First-principles data

crystal; space group; method; shear modulus [GPa]; Young's modulus (Y) [GPa]
Hf3C2Sb; P63/mmc; DFT (r2SCAN); 91; 233